Computed values

Mo2Re2S7Se (P3m1), under 2 GPa
functional: rev-vdW-DF2
density of states within about 0.4 eV of the Fermi energy: 0.467 states/eV per atom